First-principles data

4H-SiC:Ti (P63mc, 1.56% of C sites, [Ti] = 7.6×10²⁰ cm⁻³), periodic array of neutral dopants, site beside 4 Si (quasi-cubic), at the undoped r2SCAN lattice, site symmetry m, no spin-orbit coupling by r2SCAN (remark: not checked against measurements) => computed mean energy of the second-lowest Ti d level in the gap (above the valence band edge) 1.75 eV, computed bottom of the second-lowest Ti d level in the gap (above the valence band edge) 1.64 eV, computed top of the second-lowest Ti d level in the gap (above the valence band edge) 1.82 eV, filling of the second-lowest Ti d level in the gap 100 %, share on Ti of the second-lowest Ti d level in the gap 48 %